Calculated properties

Task: estimate the rev-vdW-DF2 result for the reaction N2O* → N2* + O* on Pt(111) (remark: this method missed its lab check).
Answer: activation barrier from the adsorbed reactant 0.43 eV and energy of the transition state relative to the gas-phase reactant 0.23 eV

Task: estimate the r2SCAN on HSE06 geometries result for a Ti interstitial defect (Tiᵢ) in ZB GaAs (charge +1, spin 3/2, about Td symmetry, nucleus: Ti with 4 Ga at 2.63 Å and 6 As at 2.85 Å, part of the defect and with the most spin) (remark: not checked against measurements).
Answer: quadrupole coupling eQVzz/h of ⁴⁷Ti 0.00 MHz

Q: What does r2SCAN give for Ge-doped cubic BN (F-43m) with 3.12% of the B sites substituted (2.7×10²¹ cm⁻³) (neutral dopants in a periodic supercell, undoped r2SCAN lattice parameters, without SOC) (remark: the same calculation in HSE06 missed its lab check)?
A: The theoretical change in the band gap on doping (between the host-like band edges) is -0.155 eV.

Q: What does rev-vdW-DF2 give for the reaction Al(CH3)2Cl* → Al(CH3)Cl* + CH3* on Al-terminated RuAl(100) precovered with 2.5 Me-amd per nm² (1.61 nm² cell, Me-amd: N,N'-dimethylacetamidinate) (remark: this method missed its lab check on clean surfaces' barriers; the layer rearranges into a higher form than its reference, and a lower one may exist)?
A: The activation barrier from the adsorbed reactant is 0.87 eV.

Q: What does r2SCAN give for Heᵢ diffusion in Al1 Mo3 in Pm3̄n (rate-limiting transition state for 3D diffusion, He with 3 Mo and 1 Al neighbors)?
A: The vibrational energy ħω of He in the fixed host (lower of two modes across the path) is 72 meV and the vibrational energy ħω of He in the fixed host (higher of two modes across the path) is 83 meV.

Q: What does LDA give for polar Pca2₁ ZrO₂ containing Sc on 12.5% of cation sites together with compensating O-site vacancies on 3.12% of O sites ((001) film, 0% biaxial strain, Zr₂₈Sc₄O₆₂ SQS cell, single domain, axis 1 = long axis, axis 3 ∥ P (fluorite reference)) (remark: not checked against measurements; the polar phase is strongly distorted; functionals disagree widely)?
A: The piezoelectric constant e33 is 0.59 C/m².

Q: What does r2SCAN+rVV10 on rev-vdW-DF2 geometries give for an ordered monolayer of C6H6O (R-OH → RO* + H*, R = phenyl, H* on a surface anion) on bare rutile GeO2(110) (remark: not checked against measurements; sensitive to the slab's thickness; a small difference, which magnifies errors)?
A: The reaction energy per added molecule (on going from 2.80 to 3.74 per nm², negative if favourable) is -0.9 eV.

Task: estimate the rev-vdW-DF2 with HSE06 band edges result for a Ru interstitial defect (Ruᵢ) in antimonselite (Sb₂Se₃) (Δμi = 0 for all elements, relative to the elemental phases) (remark: a lower state may be missing; not checked against measurements).
Answer: formation energy with Fermi level in mid gap 0.88 eV and most stable charge with Fermi level in mid gap 2 e

Q: What does scalar-relativistic r2SCAN give for an isolated neutral Lu–Ta atom pair (lowest electronic state found, relative to the separated-atom limit) (remark: not checked against measurements)?
A: The interaction energy (0.4 Å apart) is 9855.8 eV, the interaction energy (0.45 Å apart) is 6843.2 eV, the interaction energy (0.5 Å apart) is 4835.1 eV, the interaction energy (0.6 Å apart) is 2474.5 eV, the interaction energy (0.7 Å apart) is 1319.7 eV and the interaction energy (0.8 Å apart) is 742.7 eV.

Q: What does harmonic transition-state theory on optB88-vdW//rev-vdW-DF2 give for the reaction Si3H8* → SiH3SiH2SiH2* + H* on Ni-terminated δ-Ni2Si(100) (axes b < a < c) precovered with 5.7 Cl per nm² (1.05 nm² cell) (remark: the same calculation in rev-vdW-DF2 missed its lab check on clean surfaces' barriers)?
A: The log10 of the reaction probability per collision from the gas (300 °C, if the layer doesn't block it) is 0.0.

Q: What does RPBE//rev-vdW-DF2 give for the reaction Rh(EtCp)(cod)* + O* → Rh(EtCp)* + cyclo[CH(O)CH2CH2CHCHCH2CH2CH]* on Rh(111) precovered with 7.6 O per nm² (1.57 nm² cell, cod: 1,5-cyclooctadiene) (remark: includes a transfer of charge that depends on the cell, and is probably overstated; the layer has a lower arrangement that the search missed; the barrier may be too high, as the path starts above the reactants' lowest state; the layer rearranges into a higher form than its reference, and a lower one may exist; the search may have missed a lower arrangement of the layer; only an estimate, as no saddle converged)?
A: The activation barrier from the separately adsorbed reactants is 2.91 eV.

Task: estimate the r2SCAN+rVV10 + harmonic transition-state theory on rescaled rev-vdW-DF2 geometries and vibrations result for migration of the B atom from a deeper site toward the Sc-terminated (010) surface of ScSi (c < a < b axes, B loading 1.7 atoms/nm², from the preferred subsurface site (depth 0–2.15 Å) out to the preferred surface site) (remark: not checked against measurements; run without spin, though it may be magnetic; metastable, as a structure with a displaced host atom lies over 1 eV lower).
Answer: log10 of the rate constant in s⁻¹ (200 °C) 7.9, log10 of the rate constant in s⁻¹ (300 °C) 8.8 and log10 of the rate constant in s⁻¹ (400 °C) 9.4